| Compound | Space group | Case | Method | Electron affinity [eV] |
|---|---|---|---|---|
| ZrTiO4 | I41/a | (001) surface, 10.4 Å film | DFT (PBE) | 4.29 |